First-principles data

Formula, Space group, Functional, Result
RbUOsO6, Imma, DFT (r2SCAN), average QTAIM atomic volume of Rb 30.6 Å3; average QTAIM atomic volume of U 14.4 Å3; average QTAIM atomic volume of Os 10.5 Å3; average QTAIM atomic volume of O 15.5 Å3
Li2TlInS4, I-4, DFT (r2SCAN), average QTAIM atomic volume of Li 3.7 Å3; average QTAIM atomic volume of Tl 24.2 Å3; average QTAIM atomic volume of In 19.1 Å3; average QTAIM atomic volume of S 33.9 Å3
C10H10CuN4O6, P21/c, r²SCAN+rVV10, average QTAIM atomic volume of Cu 9.5 Å3; average QTAIM atomic volume of C 8.7 Å3; average QTAIM atomic volume of O 16.1 Å3; average QTAIM atomic volume of N 11.9 Å3; average QTAIM atomic volume of H 3.9 Å3
YHfN2, R-3m, DFT (r2SCAN), average QTAIM atomic volume of Y 12.9 Å3; average QTAIM atomic volume of Hf 11.2 Å3; average QTAIM atomic volume of N 13.7 Å3
Pt2Cu3Zn, P21/m, DFT (r2SCAN), average QTAIM atomic volume of Pt 17.8 Å3; average QTAIM atomic volume of Cu 10.9 Å3; average QTAIM atomic volume of Zn 10.5 Å3
La2CeSi2, P4/mbm, DFT (r2SCAN), average QTAIM atomic volume of La 25.7 Å3; average QTAIM atomic volume of Ce 28.8 Å3; average QTAIM atomic volume of Si 28.9 Å3
SnSO4, Pnma, r²SCAN+rVV10, average QTAIM atomic volume of Sn 20.9 Å3; average QTAIM atomic volume of S 3.5 Å3; average QTAIM atomic volume of O 14.6 Å3
C5H6Cl2HgI2N2, P-1, r²SCAN+rVV10, average QTAIM atomic volume of Hg 25.4 Å3; average QTAIM atomic volume of C 8.8 Å3; average QTAIM atomic volume of N 11.4 Å3; average QTAIM atomic volume of H 6.6 Å3; average QTAIM atomic volume of I 50.6 Å3; average QTAIM atomic volume of Cl 29.5 Å3
HfNi4Al3, P4/mmm, DFT (r2SCAN), average QTAIM atomic volume of Hf 12.5 Å3; average QTAIM atomic volume of Ni 17.2 Å3; average QTAIM atomic volume of Al 7.2 Å3
Ba3Sc2O5I2, I4/mmm, r²SCAN+rVV10, average QTAIM atomic volume of Ba 23.7 Å3; average QTAIM atomic volume of Sc 9.1 Å3; average QTAIM atomic volume of O 14.7 Å3; average QTAIM atomic volume of I 45.2 Å3
TlH3F4, R-3c, DFT (r2SCAN), average QTAIM atomic volume of Tl 29.9 Å3; average QTAIM atomic volume of H 0.9 Å3; average QTAIM atomic volume of F 17.7 Å3
Ni6Cu5Si, Cmmm, DFT (r2SCAN), average QTAIM atomic volume of Ni 11.0 Å3; average QTAIM atomic volume of Cu 10.7 Å3; average QTAIM atomic volume of Si 10.5 Å3
Rb2Ag2PaSe4, C2/m, r²SCAN+rVV10, average QTAIM atomic volume of Rb 27.8 Å3; average QTAIM atomic volume of Ag 20.3 Å3; average QTAIM atomic volume of Pa 21.3 Å3; average QTAIM atomic volume of Se 33.9 Å3
Li3Y2ScSe6, C2/m, DFT (r2SCAN), average QTAIM atomic volume of Li 4.0 Å3; average QTAIM atomic volume of Y 14.8 Å3; average QTAIM atomic volume of Sc 10.9 Å3; average QTAIM atomic volume of Se 36.0 Å3
Ba6ZnGa2, Immm, DFT (r2SCAN), average QTAIM atomic volume of Ba 41.0 Å3; average QTAIM atomic volume of Zn 58.6 Å3; average QTAIM atomic volume of Ga 43.8 Å3
Ca3Pt3In, Cmcm, DFT (r2SCAN), average QTAIM atomic volume of Ca 14.2 Å3; average QTAIM atomic volume of Pt 31.5 Å3; average QTAIM atomic volume of In 23.6 Å3
Ru2GaAl, Fm-3m, DFT (r2SCAN), average QTAIM atomic volume of Ru 18.8 Å3; average QTAIM atomic volume of Ga 10.8 Å3; average QTAIM atomic volume of Al 5.0 Å3
Cu12Ga3Ge, P4/mmm, DFT (r2SCAN), average QTAIM atomic volume of Cu 11.8 Å3; average QTAIM atomic volume of Ga 12.8 Å3; average QTAIM atomic volume of Ge 14.7 Å3
Sr2CaPd4In3, P-4m2, DFT (r2SCAN), average QTAIM atomic volume of Sr 20.9 Å3; average QTAIM atomic volume of Ca 14.5 Å3; average QTAIM atomic volume of Pd 28.3 Å3; average QTAIM atomic volume of In 25.0 Å3
Li8RhO6, R-3, DFT (r2SCAN), average QTAIM atomic volume of Li 2.8 Å3; average QTAIM atomic volume of Rh 11.2 Å3; average QTAIM atomic volume of O 15.0 Å3
ScAuSi, P-62m, DFT (r2SCAN), average QTAIM atomic volume of Sc 11.0 Å3; average QTAIM atomic volume of Au 23.0 Å3; average QTAIM atomic volume of Si 18.1 Å3
BaZn2Ge2, P4/nmm, DFT (r2SCAN), average QTAIM atomic volume of Ba 25.4 Å3; average QTAIM atomic volume of Zn 16.8 Å3; average QTAIM atomic volume of Ge 24.4 Å3
LaAl2Ge2, I4/mmm, DFT (r2SCAN), average QTAIM atomic volume of La 23.6 Å3; average QTAIM atomic volume of Al 9.5 Å3; average QTAIM atomic volume of Ge 30.2 Å3
Sc3Ru2Cd, P4/mmm, DFT (r2SCAN), average QTAIM atomic volume of Sc 11.0 Å3; average QTAIM atomic volume of Ru 24.5 Å3; average QTAIM atomic volume of Cd 27.3 Å3